1. Rb2Ca(SeO3)2 (R-3m, rhombohedral): r²SCAN+rVV10 shifted to the HSE06 gap refractive index in the long-wavelength limit 1.59, high-frequency relative permittivity 2.53, optical constant n at 589 nm 1.61, long-wavelength refractive-index anisotropy 0.114, birefringence Δn at 589 nm 0.123, V_d 40
2. IrAgBi6 (C2/m, monoclinic): r²SCAN+rVV10 minimum iridium–bismuth bond distance d_min 2.72 angstrom, minimum silver–bismuth bond distance d_min 2.84 angstrom
3. BaLa4Te5 (C2/m, monoclinic): r²SCAN+rVV10 imaginary part of the interband dielectric function at 0.5 eV 37, imaginary part of the interband dielectric function at 0.75 eV 7.9, imaginary part of the interband dielectric function at 1 eV 3.3, imaginary part of the interband dielectric function at 1.25 eV 2.6, imaginary part of the interband dielectric function at 1.5 eV 2.5, imaginary part of the interband dielectric function at 2 eV 3.3
4. La2NiCu3As4 (P-4m2): r2SCAN N(E_F) 0.28 per eV per atom
5. HoScO2Se (P2_1/m, monoclinic): r2SCAN electron effective mass m* 0.80 m_0
6. HfTa2Se6 (C2/m, monoclinic): HSE06 theoretical band gap 0.00 eV
7. K3LaAc2Te6 (C2/m, monoclinic): r²SCAN+rVV10 n(K 3p) per atom summed over filled states 6.0, barycentre of the filled part of the K 3p band referenced to the valence band edge E_v -13.26 eV, n(La 5d) per atom summed over filled states 1.8, n(La 4f) per atom summed over filled states 0.2, barycentre of the filled part of the La 4f band referenced to the valence band edge E_v -0.60 eV, n(Ac 6d) per atom summed over filled states 1.8
8. CrGe2 (Pnma, orthorhombic): r2SCAN bulk elastic modulus 78 GPa
9. CsMnPuI6 (P312): r²SCAN+U+rVV10 energy above the ground-state hull 57 meV/atom, mass density 4.52 g/cm3, ΔE_f with SOC -1.245 eV/atom
10. La3Ni3Cu (Cmcm, orthorhombic): r2SCAN reflectivity at 450 nm 58 %, reflectivity at 550 nm 57 %, reflectivity at 633 nm 57 %, reflectivity at 650 nm 57 %
11. CsSnBO3 (P2_13, cubic): r²SCAN shifted to the HSE06 gap refractive index in the long-wavelength limit 1.76, high-frequency relative permittivity 3.10, optical constant n at 589 nm 1.81, V_d 21, direct-transition absorption onset at α = 1 × 10⁴ cm⁻¹ 4.59 eV, theoretical blueshift of the absorption onset from the bandgap 0.21 eV
12. Na2Li2ZrSe4 (C2/m, monoclinic): r2SCAN energy above the ground-state hull 56 meV/atom, E_coh 3.80 eV/atom, mass density 3.86 g/cm3
13. AgCdFeF6 (P4_2nm, tetragonal): HSE06 theoretical direct band gap 3.30 eV
14. NaLiNi2F6 (R3, rhombohedral): r²SCAN+U minimum nickel–fluorine bond distance d_min 1.98 angstrom, minimum lithium–fluorine bond distance d_min 2.03 angstrom, minimum sodium–fluorine bond distance d_min 2.17 angstrom
15. Ti3VPd (Ima2): r2SCAN Curie-Weiss temperature θ_CW 21 K
16. La2ZrPt3Si4 (P-4m2, tetragonal): r2SCAN imaginary part of the interband dielectric function at 0.5 eV 32, imaginary part of the interband dielectric function at 0.75 eV 26, imaginary part of the interband dielectric function at 1 eV 28, imaginary part of the interband dielectric function at 1.25 eV 23, imaginary part of the interband dielectric function at 1.5 eV 22, imaginary part of the interband dielectric function at 2 eV 18
17. Sr5Zn3 (P4/mmm): r2SCAN hyperbolic bandwidth 0.00 eV, mean interband ε″ (800–2500 nm) 25
18. KScGeS4 (P21/m): r²SCAN+rVV10 formation energy from the elements -1.33 eV/atom
19. C11H16Cl2HgN4 (P-1, triclinic): r²SCAN+rVV10 n(C 2p) per atom summed over filled states 2.9, barycentre of the filled part of the C 2p band referenced to the valence band edge E_v -4.41 eV, n(Cl 3p) per atom summed over filled states 5.6, barycentre of the filled part of the Cl 3p band referenced to the valence band edge E_v -1.25 eV
20. C12H15N5O5 (P-1): r²SCAN+rVV10 energy separation between the two highest valence bands 0.04 eV
21. Y2NiPtBi2 (Pm, monoclinic): r2SCAN n(Bi 6s) per atom summed over filled states 1.6, normalized first moment of the occupied Bi 6s projected density of states about E_F -11.74 eV, n(Bi 6p) per atom summed over filled states 3.7, normalized first moment of the occupied Bi 6p projected density of states about E_F -3.41 eV
22. Nb2VPd9 (P4/mmm, tetragonal): r2SCAN formation energy from the elements -0.35 eV/atom
23. C4H12Cl4FeN (Pma2): r²SCAN+rVV10 n(N 2p) per atom summed over filled states 2.3, barycentre of the filled part of the N 2p band referenced to the valence band edge E_v -5.57 eV, n(H 1s) per atom summed over filled states 0.6, barycentre of the filled part of the H 1s band referenced to the valence band edge E_v -4.63 eV, n(Fe 3d) per atom summed over filled states 6.0, barycentre of the filled part of the Fe 3d band referenced to the valence band edge E_v -3.50 eV
24. BaAl4O7 (Pnma): r²SCAN with spin–orbit coupling band gap E_g including spin-orbit coupling (r2SCAN) 4.49 eV